Q: What does HSE06 hybrid DFT give for the Ir_Al defect in α-Al2O3 (charge -1, spin 1/2, about C1 symmetry, nucleus: O with 3 Al at 1.82 to 2.01 Å and 1 Ir at 2.08 Å, 2.08 Å from the atom with the most spin)?
A: The ¹⁷O principal hyperfine coupling constant (smallest in magnitude) is -7.52 MHz, the intermediate-magnitude principal value of the ¹⁷O hyperfine tensor is -7.54 MHz, the ¹⁷O A-tensor eigenvalue of largest magnitude is -13.1 MHz and the core correction A_1c to the ¹⁷O Fermi-contact hyperfine coupling is 0.61 MHz.